Simulation summary

Formula & Symmetry & Method & Remark & Mixing energy relative to SnSiO$_4$ and GeSiO$_4$ in the C2221 structure [meV atom⁻¹] \\
\hline
GeO$_8$Si$_2$Sn & C2 & GGA-PBE & doubtful: it includes the strain energy of another functional's geometry & 1.146 \\